First-principles data

When the reaction Sc(MeCp)* → Sc* + (MeCp)* on Sc/Si-terminated ScSi(010) (axes c < a < b) is calculated with optB88-vdW//rev-vdW-DF2 (remark: the same calculation in rev-vdW-DF2 missed its lab check; the saddle has no imaginary mode on a rigid slab; DFT didn't follow the whole path), the activation barrier from the adsorbed reactant is 1.00 eV.
When the reaction Si3H8* → SiH3SiH2SiH2* + H* on Si-terminated NbSi2(10-12) precovered with 3.9 N(CH3)2 per nm² (1.53 nm² cell) is calculated with RPBE//rev-vdW-DF2 (remark: an adsorbed state may be short-lived; it may split as it lands; the surface itself rearranges; the layer rearranges into a higher form than its reference, and a lower one may exist; the reactant is unbound in this method, so this means little), the activation barrier from the adsorbed reactant is 1.07 eV.
We ran optB88-vdW//rev-vdW-DF2 on the reaction CH3CH2CHC* → CH3CHCHC* + H* on Al/Cu-terminated θ-CuAl2(101) (remark: the same calculation in rev-vdW-DF2 missed its lab check) and found that its activation barrier from the adsorbed reactant is 1.16 eV.
When the reaction AlH(Me-amd)* → AlH* + Me-amd* on Al-terminated Ni2Al3(10-11) (Me-amd: N,N'-dimethylacetamidinate) is calculated with RPBE//rev-vdW-DF2, the activation barrier from the adsorbed reactant is 0.51 eV.
We ran r2SCAN+rVV10//rev-vdW-DF2 on the reaction IrH(PF3)4* → Ir(PF3)4* + H* on Ir(111) precovered with 5.0 P per nm² (1.61 nm² cell) (remark: the same calculation in rev-vdW-DF2 missed its lab check on clean surfaces' barriers) and found that its activation barrier from the adsorbed reactant is 1.46 eV, its reverse activation barrier from the separately adsorbed products is 2.18 eV and its energy of the transition state relative to the gas-phase reactant is 0.67 eV.
We ran rev-vdW-DF2 on the reaction Ti(NH3)CpCl* → Ti(HCl)(NH2)(Cp)* on N/Ti-terminated TiN(100) (remark: this method missed its lab check; the path's real top is probably higher; probably too high; only an estimate, as no saddle converged; the top lies below the separated reactants or products) and found that its activation barrier from the adsorbed reactant is 1.90 eV.
When the reaction Mo((CH3)3CN)2(N(CH3)2)2* → Mo((CH3)3CN)2(CH3NCH2)(N(CH3)2)* + H* on Mo(110) precovered with 4.6 CN per nm² (1.75 nm² cell) is calculated with RPBE//rev-vdW-DF2 (remark: the surface itself rearranges; the layer rearranges into a higher form than its reference, and a lower one may exist; the reactant is unbound in this method, so this means little), the activation barrier from the adsorbed reactant is 0.60 eV.
When the reaction Co(CO)3(NO)* → Co(CO)2(NO)* + CO* on Al/Co-terminated CoAl(110) precovered with 2.2 CH3CH(CH2)CH3 per nm² (0.91 nm² cell) is calculated with optB88-vdW//rev-vdW-DF2 (remark: the same calculation in rev-vdW-DF2 missed its lab check on clean surfaces' barriers; an adsorbed state may be short-lived; it may split as it lands; the saddle is mainly another motion than the bond's breaking), the activation barrier from the adsorbed reactant is 0.01 eV.
When the reaction Co(Me-amd)2* → Co(CH3NC(CH2)NCH3)(Me-amd)* + H* on Si-terminated CoSi2(111) precovered with 16.1 Si per nm² (1.49 nm² cell, Me-amd: N,N'-dimethylacetamidinate) is calculated with RPBE//rev-vdW-DF2, the activation barrier from the adsorbed reactant is 1.58 eV and the energy of the transition state relative to the gas-phase reactant is 0.02 eV.
When the reaction Zr(CH3)(Cp)* → Zr(Cp)* + CH3* on Al-terminated D023-ZrAl3(110) is calculated with rev-vdW-DF2 (remark: this method missed its lab check), the activation barrier from the adsorbed reactant is 0.49 eV.
When the reaction TaF5* → TaF4* + F* on Si-terminated TaSi2(10-12) precovered with 6.5 I per nm² (1.53 nm² cell) is calculated with RPBE//rev-vdW-DF2 (remark: the surface itself rearranges; an adsorbed state may be short-lived; the search may have missed a lower arrangement of the layer; the reactant is unbound in this method, so this means little), the activation barrier from the adsorbed reactant is 1.96 eV.
We ran rev-vdW-DF2 on the reaction Ti(CH3CH(CH3)O)4* → Ti(CH3CH(CH3)O)3(CH3C(CH3)O)* + H* on Si-terminated C54-TiSi2(111) precovered with 3.3 N(CH3)2 per nm² (cell cross-section 1.82 nm^2) (remark: this method missed its lab check on clean surfaces' barriers) and found that its activation barrier from the adsorbed reactant is 1.77 eV and its energy of the transition state relative to the gas-phase reactant is 0.91 eV.
We ran rev-vdW-DF2 on the elementary step MoOCl₄* → MoOCl₃* + Cl* on Si-terminated MoSi₂(112) (tetragonal phase) at an initial Cl* coverage of 6.5 nm⁻² (cell cross-section 1.24 nm^2) (remark: this method missed its lab check on clean surfaces' barriers; the surface itself rearranges; the layer rearranges into a higher form than its reference, and a lower one may exist; an adsorbed state may be short-lived; the saddle has no imaginary mode on a rigid slab; may include a further rebuilding of the surface) and found that its activation barrier from the adsorbed reactant is 0.65 eV.
We ran rev-vdW-DF2 on the dissociation of adsorbed IrF₆ into adsorbed IrF₅ and F on CH₃CH(CH₂)CH₃-precovered Al/Ir-terminated IrAl(110) (2.9 CH₃CH(CH₂)CH₃/nm²) (cell cross-section 1.02 nm^2) (remark: this method missed its lab check on clean surfaces' barriers) and found that its activation barrier from the adsorbed reactant is 0.14 eV.
We ran rev-vdW-DF2 on the reaction Hf(N(CH3)2)Cp(NH)* → Hf(N(CH3)2)CpN* + H* on Hf/N-terminated HfN(100) (remark: this method missed its lab check; the barrier may be too low, as DFT didn't follow the whole path) and found that its activation barrier from the adsorbed reactant is 1.58 eV.
When CH₂C(CH₂)N* dissociation to CH₂C(CH)N* and H* on NiSi(010) with mixed Ni/Si termination (indexed with b < a < c) is calculated with RPBE//rev-vdW-DF2 (remark: the surface itself rearranges), the activation barrier from the adsorbed reactant is 1.31 eV.
We ran r2SCAN+rVV10//rev-vdW-DF2 on the reaction MoI4* → MoI3* + I* on Si-terminated Mo5Si3(110) (remark: the same calculation in rev-vdW-DF2 missed its lab check; it probably has a faster way to split; only an estimate, as no saddle converged) and found that its activation barrier from the adsorbed reactant is 0.21 eV and its energy of the transition state relative to the gas-phase reactant is -3.29 eV.
When RuO₃(OH)(a) → RuO₄(a) + H(a) on the Ru(101̄1) facet is calculated with r2SCAN+rVV10//rev-vdW-DF2 (remark: the same calculation in rev-vdW-DF2 missed its lab check; a bond is so stretched that an adsorbate may be little more than its pieces; the barrier may be far too high, as the path may not begin at the reactant's lowest pose), the activation barrier from the adsorbed reactant is 1.28 eV.
When the reaction Mo((CH3)3CN)2(HN(CH3)2)(NH)* → Mo((CH3)3CN)2(NH)* + HN(CH3)2* on Mo/N-terminated β-Mo2N(001) is calculated with rev-vdW-DF2 (remark: this method missed its lab check), the activation barrier from the adsorbed reactant is 0.41 eV.
When the reaction CHCCHCHC* → CCHCHCC* + H* on Al/Cu-terminated η2-CuAl(001) (axes b < c < a) is calculated with rev-vdW-DF2 (remark: this method missed its lab check), the activation barrier from the adsorbed reactant is 1.20 eV.
When the reaction Ti(CH3)Cp2* → TiCp2* + CH3* on Si-terminated TiSi(210) (axes b < c < a) is calculated with RPBE//rev-vdW-DF2 (remark: the surface itself rearranges; only an estimate, as no saddle converged), the activation barrier from the adsorbed reactant is 1.20 eV.
We ran RPBE//rev-vdW-DF2 on CCHCHCHC(a) → CHCHC(a) + CHC(a) on oxygen-precovered rhodium (211) at 5.6 O nm⁻² (cell cross-section 1.07 nm^2) (remark: the layer rearranges into a higher form than its reference, and a lower one may exist; the search may have missed a lower arrangement of the layer) and found that its activation barrier from the adsorbed reactant is 1.67 eV, its reverse activation barrier from the separately adsorbed products is 1.10 eV and its energy of the transition state less that on the clean surface, both relative to the gas is 1.11 eV.
When the reaction SiHI2* → SiHI* + I* on Ru/Si-terminated CsCl-type RuSi(110) precovered with 14.4 Si per nm² (0.97 nm² cell) is calculated with rev-vdW-DF2 (remark: this method missed its lab check on clean surfaces' barriers), the activation barrier from the adsorbed reactant is 0.29 eV and the energy of the transition state less that on the clean surface, both relative to the gas is 1.20 eV.
When the reaction Ta(NH3)Cp(CO)2* → Ta(NH2)Cp(CO)2* + H* on N-terminated ε-TaN(10-11) is calculated with optB88-vdW//rev-vdW-DF2 (remark: the same calculation in rev-vdW-DF2 missed its lab check; a bond is so stretched that an adsorbate may be little more than its pieces; a pose with a barely broken bond is lower), the activation barrier from the adsorbed reactant is 0.75 eV.